formula	symmetry	functional	remark	energy of mixing from CuAlO2 and CuYO2 in the R-3m structure [meV/atom]
Cu3Y2AlO6	C2/m	r2SCAN meta-GGA	doubtful: the cell and its end members may not have kept one structure	74.12